Simulation summary

sapphire (aluminium oxide), vacancy on the aluminum sublattice neighboring a chlorine-for-oxygen substitution, charge -1, spin 1/2, about C1 symmetry, nucleus: Al with 6 O at 1.82 to 1.99 Å, 1.93 Å from the atom with the most spin by PBEsol on HSE06 geometries (remark: the isotropic part lacks core polarization) -> ²⁷Al isotropic hyperfine coupling constant -15.7 MHz, ²⁷Al anisotropic hyperfine constant b (A∥ = a + 2b) 0.62 MHz